Simulation summary

formula, symmetry, functional, volume [Å³ per atom]
Ti3AuC, Cmcm, r2SCAN, 15
Ti3Rh2Pd2, C2/m, r2SCAN, 15
Gd3Te2Se2, C2/m, r2SCAN+rVV10, 31
BaInSn2, Pnma, r2SCAN, 33
NaCd4SbP2, R-3m, r2SCAN+rVV10, 24
HfNi2Cu, Pmmn, r2SCAN, 13
CmZnSbO, P4/nmm, r2SCAN, 20
HoInSnCl6, P312, r2SCAN+rVV10, 32
C2H10Cl4CuN2, P2_1/c, r2SCAN+rVV10, 11
Ba2NiRh2, Immm, r2SCAN, 23
Ba2CaPaO6, P2_1/c, r2SCAN, 17
AgCu(SO4)2, R-3, r2SCAN+U, 11
ScSn5, Cmmm, r2SCAN, 26
CaGeSi, R-3m, r2SCAN, 23
LaSnBi2, P4/mmm, r2SCAN+rVV10, 30
Sc5Zr3N8, R-3m, r2SCAN, 12